DFT results

An ordered alloy with Se on 1 of 16 Si sites in Si in Fd-3m (neutral Si15Se cell of symmetry R3m, in shear on (111) along [11-2], other stresses relaxed) was studied in r2SCAN (remark: the structure may change to another form before the highest stress; the cell distorts with no load, and only one orientation of that was followed; a metastable form, as the cell has a lower one with no load), where its length of the most stretched Si–Se bond at 33.2% shear strain equals 2.615 Å, its length of the most stretched Si–Se bond at 36.8% shear strain equals 2.838 Å, its length of the most stretched Si–Se bond at 37.6% shear strain equals 2.908 Å, its length of the most stretched Si–Se bond at 38.5% shear strain equals 2.954 Å, its length of the most stretched Si–Se bond at 39.4% shear strain equals 2.989 Å and its length of the most stretched Si–Se bond at 40.2% shear strain equals 3.027 Å.